Computed values

Crystal  Symmetry  Case  Theory  Remark  Result
FeCoPdNi  No. 99  (110) surface plane, 5.4 Å film  vdW-DF-C09  -  net moment 1.5 μB per atom
Pd2B  No. 58  (001) surface plane, 7.8 Å film  r2SCAN+SOC  -  density of states within about 0.2 eV of the Fermi level 0.406 states/eV per atom
Sc5ZrIn4  No. 123  (101) surface plane, 9.7 Å film  optB88-vdW  doubtful: it includes the strain energy of another functional's geometry  surface energy 1.4 J/m²
Pt3In  No. 139  (100) surface plane, 8.1 Å film  LDA  -  surface energy 2.0 J/m²
Pb3Sn2SeTe4  No. 139  -  r2SCAN+rVV10  doubtful: it includes the strain energy of another functional's geometry  energy of formation -0.4 eV per atom
rocksalt hafnium carbide  No. 225  Au(Hf) center, 1 in 16  PET-OMAD-S (machine-learned potential)  -  substitution energy 6.8 eV
Mg2Hf2Pt3  No. 160  Ag(Mg) center (13-fold site), 1 in 8  r2SCAN  doubtful  density of states within about 0.4 eV of the Fermi level 0.368 states/eV per atom
Ca2AuGa  No. 123  -  HSE06  doubtful  mean Fermi velocity 6.776 10⁵ m/s